Computed values

compound, symmetry, case, method, remark, result
α-cristobalite SiO2(101) with single silanols (one OH per surface Si) at 4.9 per nm², -, "reaction O-Sn(NMe2)3* → O-Sn(NMe2)(NMeCH2)* + HNMe2 (hydrogen transfer between ligands; following O-H* + Sn(NMe2)4 → O-Sn(NMe2)3* + HNMe2; the grafted Sn is bonded to one O of the surface), 1.63 nm² surface cell", transition-state theory on RPBE//r2SCAN+rVV10, not checked against measurements; a lower path may exist, log10 of the rate constant in s⁻¹ at 100 °C -15.5; log10 of the rate constant in s⁻¹ at 200 °C -9.6; log10 of the rate constant in s⁻¹ at 300 °C -5.8; log10 of the rate constant in s⁻¹ at 400 °C -3.1
InGaZnO4 (amorphous), -, "Zn atom (bonded to 5 O; 3.82 Å from the defect) at an O vacancy holding one H (charge +1; as H on metal; the missing O was bonded to 3 In and 1 Ga; nearest metals In at 1.9 Å, In at 2.1 Å, Ga at 2.4 Å, In at 2.4 Å and Ga at 3.3 Å)", r2SCAN meta-GGA, "not checked against measurements; a learned potential made the glass; includes a lasting rearrangement of the glass; without the cell's charged background, about 0.2 eV higher per unit of positive charge; with the core hole its sign may differ", "Zn 1s binding energy shift in the initial-state approximation, relative to the Zn mean in the pristine film -0.43 eV; defect-induced initial-state shift in the Zn 1s binding energy of the same atom -0.01 eV"
amorphous Ta2O5 with 4.7 OH per nm², -, "tetraisopropoxohafnium adsorbed, 1.27 nm² cell, gas at 10 Pa", transition-state theory on HSE06-D3(BJ)//r2SCAN+rVV10, not checked against measurements; one patch of a glass that a learned potential made; the adsorbed molecule has a nearly broken bond; the slab has a lower form, "log10(equilibrium coverage) of the molecularly adsorbed species at 250 °C, as a fraction of sites and with reactions neglected 0.0"
monoclinic HfO2, P21/c, Ta on Hf's site, DD-RSH-CAM, this method missed its lab check on levels, zero-phonon line for hole capture in charge state 0 5.21 eV; lattice relaxation energy for hole capture by the 0 charge state 0.95 eV; average phonon energy for hole capture in charge state 0 82 meV; lower bound on the Huang–Rhys factor S for hole capture in charge state 0 11.6; classical NMP hole-capture barrier (initial charge state 0) 4.79 eV; photoluminescence peak energy for radiative recombination of a valence-band hole with the defect in charge state 0 4.26 eV
solid Sr(C9H10BN6)2 (C9H10BN6 has SMILES c1cnn([BH-](n2cccn2)n2cccn2)c1), -, "molecular crystal in the P21/c structure, primitive cell of 4 formula units", rev-vdW-DF2, -, calculated density 1.469 g/cm^3; cell edge length parallel to the unique axis 14.855 Å
NH2NH* on Ir(211), -, -, rev-vdW-DF2, -, net Bader charge of the adsorbate -0.15 e; adsorption-induced work function change at a coverage of one adsorbate per 1.09 nm² -1.03 eV; maximum harmonic vibrational wavenumber of the adsorbate 3358 cm^-1
bare NiAl(110), -, "surface Al atom (bonded to 6 Ni and 2 Al, and to F of the adsorbate; 0.2 Å above the adsorbate-free surface's top heavy atom) beside reacted CF3 (split into CF2 (on Ni) and F (on Al)), coverage 1.08 per nm²", r2SCAN on r2SCAN+rVV10 geometries, other products may be lower, "atoms-in-molecules (AIM) charge on Al in the ground state 1.92 e; Bader charge on Al in the core-hole state, including the charge of the hole 0.74 e"
silicon dangling bond back-bonded to three oxygen atoms near the interface of SiO2 with Si0.75Ge0.25(001) coherently strained to Si, -, "3.6 Å into the amorphous SiO2 from interface 2, total charge 0, reaction: Si• + H2 → Si-H + H", HSE06 hybrid DFT, one path at one site in one model; this method missed its lab check, initial-state energy relative to the isolated neutral dangling bond and gas-phase H2 0.01 eV; ΔETS vs. DB⁰ + H2(g) 0.48 eV; reaction energy at infinite separation of reactants and products 0.30 eV
"Ru (0001), bare", -, "reaction [C4H7O]* + Ru(tmm)(CO)3 → [C4H7O]Ru(tmm)(CO)2* + CO (Ru(tmm)(CO)3 = tricarbonyl(trimethylenemethane)ruthenium) at a full inhibitor layer of butanal (bound by butanal → C4H7O* + ½ H2; 3.8 per nm²), less one molecule per cell,, 1.57 nm² supercell", optB88-vdW//r2SCAN+rVV10, "not checked against measurements; from a constrained structure, not a true saddle", ETS relative to the separated reactants -0.45 eV
polar orthorhombic (Pca21) ZrO2 with Al on 6.25% of the cation sites and compensating vacancies on 1.56% of the O sites, -, "clamped to the polar phase's (001) plane at +1% biaxial strain, in its own lowest orientation, one quasi-random Zr30Al2O63 cell", HSE06 on r2SCAN+rVV10 geometries, not checked against measurements, computed VBM–CBM gap (counting any defect levels) 5.1 eV
the gas-phase dissociation Ta(NtBu)H⁺ → TaH + NtBu⁺ (rearranged), -, -, ωB97M-V//ωB97X-D3(BJ), "not checked against measurements; unsure, as CCSD(T) disagrees; a ground state's spin is unsure", E_diss at 0 K 5.09 eV
the reaction C2H2* → 2 CH* on Mo(321), -, -, rev-vdW-DF2, not checked against measurements, ΔE of reaction with adsorbates at infinite separation 0.14 eV